According to ωB97M-V//ωB97X-D3(BJ), the gas-phase dissociative electron attachment e⁻ + SbH2(OiPr) → SbH2 + OiPr⁻ (remark: not checked against measurements) has a thermochemical threshold E_th(0 K) of 1.00 eV.
At the CCSD(T)//ωB97X-D3(BJ) level, the gas-phase DEA channel SnH3(CF3) + e⁻ → SnH3 + CF3⁻ (remark: not checked against measurements) shows a thermochemical threshold E_th(0 K) of 1.12 eV.
At the CCSD(T)//ωB97X-D3(BJ) level, WI2⁺ formation from gas-phase WI3 (e⁻ + WI3 → WI2⁺ + I + 2e⁻) (remark: not checked against measurements) shows a thermochemical threshold E_th(0 K) of 10.62 eV.
According to PBE0-D3(BJ)//ωB97X-D3(BJ), the gas-phase dissociative electron attachment e⁻ + Ir(O2CH) → Ir + O2CH⁻ (remark: not checked against measurements; a ground state's spin is unsure) has a thermochemical threshold E_th(0 K) of -0.35 eV.
At the PBE0-D3(BJ)//ωB97X-D3(BJ) level, the gas-phase dissociative electron attachment e⁻ + Co(NMe2) → Co + NMe2⁻ (remark: not checked against measurements; a ground state's spin is unsure; an electronic state is unsure) shows a thermochemical threshold E_th(0 K) of 1.79 eV.
At the ωB97M-V//ωB97X-D3(BJ) level, the gas-phase dissociative ionization e⁻ + Mo(CO)3(NH3) → Mo(CO)3 + NH3⁺ + 2 e⁻ (remark: not checked against measurements) shows a thermochemical threshold E_th(0 K) of 11.36 eV.
According to r2SCAN-D4//ωB97X-D3(BJ), the SF2Br + F⁻ channel of DEA to gaseous SF3Br (remark: not checked against measurements) has a thermochemical threshold E_th(0 K) of 0.36 eV.
At the r2SCAN-D4//ωB97X-D3(BJ) level, the gas-phase dissociative electron attachment e⁻ + W(CO)5(NCMe) → W(CO)5⁻ + MeCN (NCMe: acetonitrile) (remark: not checked against measurements) shows a thermochemical threshold E_th(0 K) of -0.80 eV.
According to CCSD(T)//ωB97X-D3(BJ), the gas-phase dissociative ionization e⁻ + BMe(OMe)2 → B(OMe)2⁺ + CH3 + 2 e⁻ (remark: not checked against measurements) has a thermochemical threshold E_th(0 K) of 10.54 eV.
At the r2SCAN-D4//ωB97X-D3(BJ) level, the gas-phase dissociative electron attachment e⁻ + LuOCl → LuO + Cl⁻ (remark: not checked against measurements) shows a thermochemical threshold E_th(0 K) of 0.93 eV.
According to ωB97M-V//ωB97X-D3(BJ), the gas-phase dissociative electron attachment e⁻ + MgCl(OEt) → Mg(OEt)⁻ + Cl (remark: not checked against measurements) has a thermochemical threshold E_th(0 K) of 3.60 eV.
At the B2GP-PLYP-D3(BJ)//ωB97X-D3(BJ) level, the gas-phase dissociative ionization e⁻ + SeO(OH) → SeO + OH⁺ + 2 e⁻ (remark: not checked against measurements) shows a thermochemical threshold E_th(0 K) of 15.41 eV.
According to B2GP-PLYP-D3(BJ)//ωB97X-D3(BJ), the EI fragmentation Si(SH)2 + e⁻ → [SH]⁺ + Si(SH) + 2e⁻ (gas phase) (remark: not checked against measurements) has a thermochemical threshold E_th(0 K) of 13.80 eV.
At the B2GP-PLYP-D3(BJ)//ωB97X-D3(BJ) level, the dissociative (e,2e) reaction of gas-phase MoH2F leading to neutral MoHF and the H⁺ ion (remark: not checked against measurements) shows a thermochemical threshold E_th(0 K) of 16.08 eV.
At the PBE0-D3(BJ)//ωB97X-D3(BJ) level, the dissociative (e,2e) reaction of gas-phase GaFBr leading to neutral GaBr and the F⁺ ion (remark: not checked against measurements) shows a thermochemical threshold E_th(0 K) of 20.54 eV.
At the r2SCAN-D4//ωB97X-D3(BJ) level, the gas-phase dissociative ionization e⁻ + VO(OiPr)3 → V(OiPr)3 + O⁺ + 2 e⁻ (remark: not checked against measurements) shows a thermochemical threshold E_th(0 K) of 20.53 eV.